formula  space group  method  result
CoAs2Te2O10  P-1  r2SCAN+U  principal component of the electric field gradient at the cobalt site 9.39 ×10²¹ V/m²; electric field gradient asymmetry η at the cobalt nucleus 0.44; Co NQCC (absolute value) 95.4 MHz; highest-frequency Co NQR line 20.0 MHz; principal component of the electric field gradient at the arsenic site -5.15 ×10²¹ V/m²; electric field gradient asymmetry η at the arsenic nucleus 0.49
La₃CSb  P6₃/mmc, no. 194  r2SCAN+rVV10  principal component of the electric field gradient at the antimony site 4.01 ×10²¹ V/m²; electric field gradient asymmetry η at the antimony nucleus 0.00; Sb NQCC (absolute value) 52.6 MHz; highest-frequency Sb NQR line 15.8 MHz
Ti4W2Ga3C3  C2/c  r2SCAN  principal component of the electric field gradient at the tungsten site 5.25 ×10²¹ V/m²; electric field gradient asymmetry η at the tungsten nucleus 0.49
potassium phosphinate (KH₂PO₂)  C2/c, no. 15  r2SCAN  principal component of the electric field gradient at the potassium site 1.37 ×10²¹ V/m²; electric field gradient asymmetry η at the potassium nucleus 0.52; K NQCC (absolute value) 2.00 MHz; highest-frequency K NQR line 1.04 MHz; principal component of the electric field gradient at the hydrogen site 1.61 ×10²¹ V/m²; electric field gradient asymmetry η at the hydrogen nucleus 0.04
YBiCu2O2S2  P4mm  r2SCAN  principal component of the electric field gradient at the copper site -0.91 ×10²¹ V/m²; electric field gradient asymmetry η at the copper nucleus 0.97; Cu NQCC (absolute value) 4.82 MHz; highest-frequency Cu NQR line 2.76 MHz; principal component of the electric field gradient at the oxygen site -4.37 ×10²¹ V/m²; electric field gradient asymmetry η at the oxygen nucleus 0.54
CsBeCrS₃  Cmcm, no. 63  r2SCAN  principal component of the electric field gradient at the cesium site -10.4 ×10²¹ V/m²; electric field gradient asymmetry η at the cesium nucleus 0.94; Cs NQCC (absolute value) 0.861 MHz; highest-frequency Cs NQR line 0.167 MHz; principal component of the electric field gradient at the beryllium site -0.26 ×10²¹ V/m²; electric field gradient asymmetry η at the beryllium nucleus 0.45
Cr₃GaCN  P3̄m1, no. 164  r2SCAN  principal component of the electric field gradient at the gallium site -12.5 ×10²¹ V/m²; electric field gradient asymmetry η at the gallium nucleus 0.19; Ga NQCC (absolute value) 51.7 MHz; highest-frequency Ga NQR line 26.0 MHz; principal component of the electric field gradient at the carbon site 0.31 ×10²¹ V/m²; electric field gradient asymmetry η at the carbon nucleus 0.52
SrCu₄P₂  R3̄m, no. 166  r2SCAN  principal component of the electric field gradient at the strontium site -3.04 ×10²¹ V/m²; electric field gradient asymmetry η at the strontium nucleus 0.00; Sr NQCC (absolute value) 22.4 MHz; highest-frequency Sr NQR line 3.73 MHz; principal component of the electric field gradient at the phosphorus site -0.48 ×10²¹ V/m²; electric field gradient asymmetry η at the phosphorus nucleus 0.00
Ba₆AuAs₂P  P2₁/c, no. 14  r2SCAN+rVV10  principal component of the electric field gradient at the arsenic site 4.76 ×10²¹ V/m²; electric field gradient asymmetry η at the arsenic nucleus 0.57; As NQCC (absolute value) 35.8 MHz; highest-frequency As NQR line 18.9 MHz; principal component of the electric field gradient at the phosphorus site 2.47 ×10²¹ V/m²; electric field gradient asymmetry η at the phosphorus nucleus 0.15
CsCuHgF₆  Imma, no. 74  r2SCAN  principal component of the electric field gradient at the cesium site -2.60 ×10²¹ V/m²; electric field gradient asymmetry η at the cesium nucleus 1; Cs NQCC (absolute value) 0.216 MHz; highest-frequency Cs NQR line 0.041 MHz; principal component of the electric field gradient at the copper site 5.78 ×10²¹ V/m²; electric field gradient asymmetry η at the copper nucleus 0.01
NaSr3BiO6  R-3c  r2SCAN  principal component of the electric field gradient at the oxygen site 8.46 ×10²¹ V/m²; electric field gradient asymmetry η at the oxygen nucleus 0.11; O NQCC (absolute value) 5.23 MHz; highest-frequency O NQR line 1.57 MHz
ordered Ag₂Ga₀.₅Al₀.₅  P1̄, no. 2  r2SCAN  principal component of the electric field gradient at the gallium site 2.34 ×10²¹ V/m²; electric field gradient asymmetry η at the gallium nucleus 0.15; Ga NQCC (absolute value) 9.67 MHz; highest-frequency Ga NQR line 4.85 MHz; principal component of the electric field gradient at the aluminum site 0.51 ×10²¹ V/m²; electric field gradient asymmetry η at the aluminum nucleus 0.71
ordered Hf₀.₅Ti₀.₅In  P4/mmm, no. 123  r2SCAN  principal component of the electric field gradient at the hafnium site 16.5 ×10²¹ V/m²; electric field gradient asymmetry η at the hafnium nucleus 0.07; Hf NQCC (absolute value) 1347 MHz; highest-frequency Hf NQR line 289 MHz; principal component of the electric field gradient at the titanium site -2.90 ×10²¹ V/m²; electric field gradient asymmetry η at the titanium nucleus 0.28
Ca6Sn2NCl  Fm-3m  r2SCAN+rVV10  principal component of the electric field gradient at the chlorine site 0.00 ×10²¹ V/m²
Sr₃Zn₂Ga  P4/mmm, no. 123  r2SCAN  principal component of the electric field gradient at the zinc site 0.86 ×10²¹ V/m²; electric field gradient asymmetry η at the zinc nucleus 0.00; Zn NQCC (absolute value) 2.55 MHz; highest-frequency Zn NQR line 0.764 MHz; principal component of the electric field gradient at the gallium site -3.09 ×10²¹ V/m²; electric field gradient asymmetry η at the gallium nucleus 0.00
Mn₄CrTe₈  C2/m, no. 12  r2SCAN+rVV10  principal component of the electric field gradient at the chromium site -0.42 ×10²¹ V/m²; electric field gradient asymmetry η at the chromium nucleus 0.06; Cr NQCC (absolute value) 1.51 MHz; highest-frequency Cr NQR line 0.756 MHz